monoclinic PrP₅ (P2₁/m) / r²SCAN+SOC (remark: The undoped crystal's own electrons and holes change the coefficient by 10 μV/K or more up to 10¹⁸ per cm³ at 300 K, up to 10²⁰ at 600 K and up to 10²⁰ at 900 K, and the second set's often at heavier doping and lower temperature too. Those values, of which some even have their sign reversed, hang on the gap, and on giving electrons and holes the same relaxation time. r2SCAN usually makes a gap too narrow. In the DFT code and without spin-orbit coupling, HSE06 gives these bands a gap of 0.53 eV) / undoped carriers of each sign (300 K): 8.7e+17 per cm³ / undoped carriers of each sign (600 K): 1e+19 per cm³ / undoped carriers of each sign (900 K): 3.1e+19 per cm³
monoclinic Ba₂GeP₂ (P2₁/c) / HSE06+SOC / undoped carriers of each sign (600 K): 1.3e+16 per cm³ / undoped carriers of each sign (900 K): 5.7e+17 per cm³
tetragonal BaZnTiSe₄ (P4/nbm) / r²SCAN+SOC / undoped carriers of each sign (900 K): 1.4e+15 per cm³
rhombohedral ScHCl (R-3m) / HSE06+SOC / undoped carriers of each sign (300 K): 4.6e+20 per cm³ / undoped carriers of each sign (600 K): 5e+20 per cm³ / undoped carriers of each sign (900 K): 5.7e+20 per cm³
orthorhombic TiNiGe (Pnma) / r²SCAN+SOC (remark: The undoped crystal's own electrons and holes change the coefficient by 10 μV/K or more up to 10²¹ per cm³ at 300 K, up to 10²¹ at 600 K and up to 10²¹ at 900 K, and the second set's often at heavier doping and lower temperature too. Those values, of which some even have their sign reversed, hang on the overlap, and on giving electrons and holes the same relaxation time. HSE06 gives these bands no gap) / undoped carriers of each sign (300 K): 1.9e+20 per cm³ / undoped carriers of each sign (600 K): 4.1e+20 per cm³ / undoped carriers of each sign (900 K): 8.5e+20 per cm³
monoclinic Ba₂Mg₂Sb₃ (C2/m) / r²SCAN+SOC (remark: The undoped crystal's own electrons and holes change the coefficient by 10 μV/K or more up to 10¹⁸ per cm³ at 600 K and up to 10¹⁹ at 900 K, and the second set's often at heavier doping and lower temperature too. Those values hang on the gap, and on giving electrons and holes the same relaxation time. r2SCAN usually makes a gap too narrow. HSE06 gives these bands a gap of 0.68 eV) / undoped carriers of each sign (300 K): 3.7e+15 per cm³ / undoped carriers of each sign (600 K): 9.6e+17 per cm³ / undoped carriers of each sign (900 K): 7.9e+18 per cm³
monoclinic Ga₂Te₅ (Cc) / HSE06+SOC / undoped carriers of each sign (600 K): 2.4e+15 per cm³ / undoped carriers of each sign (900 K): 1.9e+17 per cm³
monoclinic Ba₂Pd(PO₄)₂ (C2/m) / r²SCAN+SOC (remark: The holes are so heavy that they may hop rather than move in bands, which the calculation assumes) / undoped carriers of each sign (900 K): 9.3e+15 per cm³
hexagonal YCuPb (P6₃mc) / HSE06+SOC / undoped carriers of each sign (300 K): 4e+20 per cm³ / undoped carriers of each sign (600 K): 4.2e+20 per cm³ / undoped carriers of each sign (900 K): 4.6e+20 per cm³
orthorhombic Ag₂GeO₃ (P2₁2₁2₁) / HSE06+SOC / undoped carriers of each sign (900 K): 4.2e+16 per cm³
orthorhombic Ag₂GeSe₂S (Cmc2₁) / HSE06+SOC / undoped carriers of each sign (600 K): 8.3e+14 per cm³ / undoped carriers of each sign (900 K): 5.1e+16 per cm³
Ba2Se3S (P1) / r²SCAN+SOC (remark: The undoped crystal's own electrons and holes change the coefficient by 10 μV/K or more up to 10¹⁹ per cm³ at 900 K, and the second set's often at heavier doping and lower temperature too. Those values, of which some even have their sign reversed, hang on the gap, and on giving electrons and holes the same relaxation time. r2SCAN usually makes a gap too narrow. HSE06 gives these bands a gap of 1.67 eV) / undoped carriers of each sign (600 K): 7.1e+15 per cm³ / undoped carriers of each sign (900 K): 4.2e+17 per cm³
rhombohedral As₄Se₃ (R-3m) / r²SCAN+SOC (remark: The undoped crystal's own electrons and holes change the coefficient by 10 μV/K or more up to 10¹⁹ per cm³ at 300 K, up to 10²⁰ at 600 K and up to 10²⁰ at 900 K, and the second set's often at heavier doping and lower temperature too. Those values, of which some even have their sign reversed, hang on the gap, and on giving electrons and holes the same relaxation time. r2SCAN usually makes a gap too narrow. HSE06 gives these bands a gap of 0.14 eV) / undoped carriers of each sign (300 K): 3.4e+18 per cm³ / undoped carriers of each sign (600 K): 2.4e+19 per cm³ / undoped carriers of each sign (900 K): 6.4e+19 per cm³
BaAl2Te4 (P4/nbm) / r²SCAN+SOC / undoped carriers of each sign (900 K): 1.1e+15 per cm³
tetragonal Cd₃SiO₅ (P4/nmm) / r²SCAN+SOC / undoped carriers of each sign (900 K): 7.9e+15 per cm³
tetragonal CaPtSi₃ (I4mm) / r²SCAN+SOC (remark: The undoped crystal's own electrons and holes change the coefficient by 10 μV/K or more up to 10²¹ per cm³ at 300 K, up to 10²¹ at 600 K and up to 10²¹ at 900 K, and the second set's often at heavier doping and lower temperature too. Those values, of which some even have their sign reversed, hang on the overlap, and on giving electrons and holes the same relaxation time) / undoped carriers of each sign (300 K): 3.6e+21 per cm³ / undoped carriers of each sign (600 K): 3.7e+21 per cm³ / undoped carriers of each sign (900 K): 3.7e+21 per cm³